Computed values

Task: estimate the PBE result for HfPtBi(110) surface (I4mm, #107) (12.1 Å thick film).
Answer: work function 3.9 eV

Q: What does PBE give for a (100) film of WNb (about 10 Å thick, with Re for the outermost Nb)?
A: The work function is 4.2 eV.

Q: What does r2SCAN give for a 2D form of AlTaTe4 (P2/m, #10) (2-layer slab)?
A: The work function is 5.1 eV.

Task: estimate the PBE result for the (010) surface of CoPtNi (Imm2) (5.4 Å film).
Answer: work function 5.0 eV

Q: What does LDA give for a 2D form of PtTe (R-3m, #166) (2-layer slab)?
A: The work function is 4.8 eV.

Task: estimate the SCAN result for the (111) facet of Mo (molybdenum) (6.3 Å thick film).
Answer: work function 4.0 eV
Measurements on it find a work function of 4.3 eV (single crystal, (111) face, thermionic emission).

Task: estimate the PBE result for Nb3Te4(0001) surface (P6_3/m, #176) (9.1 Å thick film).
Answer: work function 4.4 eV

Q: What does r2SCAN give for half-Heusler YAuSn(110) surface (11.7 Å thick film)?
A: The work function is 3.9 eV.